DFT results

According to DFT-PBE, YAlTaNbO8 (P2) (+2% uniaxial strain along [010]) has a directional harmonic mean hole mass ⟨1/mh*⟩⁻¹ of 1.797 m₀, a strain energy of 1.791 meV/atom and a uniaxial stress (+ tensile, − compressive) of 2.576 GPa.
According to TPSS, La2GaInO6 (R-3) (remark: doubtful) has a directional harmonic mean hole mass ⟨1/mh*⟩⁻¹ of 1.380 m₀.
Experimentally, Se (P3121) has a hole mass of 1.4 m_e (trigonal, density-of-states). At the DFT-PBEsol level, Se (P3_121) shows a directional harmonic mean hole mass ⟨1/mh*⟩⁻¹ of 0.225 m₀.
At the GFN1-xTB (tight binding) level, SnSi4C5 (Imm2) (ε_biax = -0.5% in the (001) plane) (remark: doubtful) shows a directional harmonic mean hole mass ⟨1/mh*⟩⁻¹ of 0.842 m₀.